Formula & Functional & Remark & ΔH_diss(298 K) [kJ mol⁻¹] & ΔG_r at 298 K and 1 bar [kJ mol⁻¹] & ΔG_r at 500 K and 1 bar [kJ mol⁻¹] & ΔG_r at 700 K and 1 bar [kJ mol⁻¹] \\
\hline
the gas-phase reaction [Mg(SiMe3)2]2 → 2 Mg(SiMe3)2 & ωB97M-V//PBE0-D3(BJ) & not checked against measurements & 70.0 & 15 & -26 & -66 \\